Computed values

| crystal | space group | case | functional | remark | minimum interatomic distance r_min for Cl-Cl pairs [Å] | closest Cl···Ir contact [Å] | closest Cl···Al contact [Å] | minimum interatomic distance r_min for Ir-Ir pairs [Å] | closest Ir···Al contact [Å] | minimum interatomic distance r_min for Al-Al pairs [Å] |
|---|---|---|---|---|---|---|---|---|---|---|
| IrAl | Pm-3m | randomly placed Cl atoms on Ir sites, 2.8 per 100 lattice sites, or 6% of the Ir sites | PBEsol | many defects may have changed form on relaxing | 2.63 | 2.41 | 2.28 | 2.88 | 2.45 | 2.74 |